Simulation summary

## NiCu3Al2 (P3m1), Pt_Ni defect (next to 6 Cu and 6 Ni), Pt doping level: 16.7%
GGA-PBEsol results
length of lattice vector a: 2.666 Å
lattice parameter c: 24.43 Å
average distance from the dopant site to its 12 nearest neighbors: 2.616 Å
lattice volume change on a per-atom basis: 1.054 %

## WMo2O6 (P4_2/mnm), (100) slab, film 9.8 angstroms in thickness
GAM results
workfunction: 6.0 eV

## chalcopyrite ZnGeAs2, Te_As defect, sublattice concentration 1/16
HSE results
calculated maximum gap around the Fermi energy: 0.830 eV
calculated ε(lowest unoccupied) − ε(highest occupied): 0.000 eV
measured: undoped ZnGeAs2 (chalcopyrite, I-42d): band gap 1.15 eV (at Γ)

## ZrIrSi (Pnma)
r²SCAN results
enthalpy of formation: -1.2 eV per atom

## InAl6P4As3 (R3m), Ge substituting for P (site 3 of 4), 1 in 12
PBEsol+D3 results
remark: doubtful: it includes the strain energy of another functional's geometry
ΔE_sub: 1.9 eV

## LiPdH (P4/mmm), V_Li× defect, 48-atom supercell, elemental reference states
GGA-PBEsol results
defect formation enthalpy ΔH_f: 1.1 eV

## Ti6CoCu (I4/mmm), (100) slab, film 4.2 angstroms in thickness
GGA-PBEsol results
surface energy γ: 1.9 J/m^2

## Cr2Co3Ni3S8 (F222)
r²SCAN results
remark: doubtful
density of states within about 0.4 eV of the Fermi energy: 0.539 states/eV per atom
near-E_F spin polarization: -57.81 %
largest atomic spin magnetic moment: 1.997 μB
CrNi3S4–CrCo3S4 mixing energy (P-43m endmembers as reference): -52.59 meV/atom

## Sr2PtAl (R3m), (11-20) surface, 8.7 Å film
HSE results
calculated band gap: 0.0 eV

## Hf2ZrCo3 (P4/mmm)
PET-OMat-S (machine-learned potential) results
remark: without LO-TO splitting
ω_max(Γ): 198 1/cm

## La7YCo3 (P3), V_Co× defect, cell size N_atoms = 33
BLYP results
density of states within about 0.4 eV of the Fermi energy: 1.269 states/eV per atom

## In2Ga4PAs5 (Cm)
mBEEF results
calculated maximum gap around the Fermi energy: 0.640 eV
calculated ε(lowest unoccupied) − ε(highest occupied): 0.640 eV

## Sc2SbBi (Pbcm), (100) surface, 8.3 Å film
HISS results
remark: doubtful
calculated smallest valence-to-conduction band gap at the same k-point: 0.397 eV

## RbNa2SbO4 (I-42m), (100) slab, film 8.9 angstroms in thickness
GGA-PBEsol results
conduction band minimum below the vacuum level: 3.8 eV

## NpSe (Fm-3m)
LDA+SOC results
calculated band gap: 0.0 eV

## Sc2SnO2 (I4/mmm), (100) slab, film 7.1 angstroms in thickness
HSE results
remark: doubtful: it includes the strain energy of another functional's geometry
surface energy γ: 0.8 J/m^2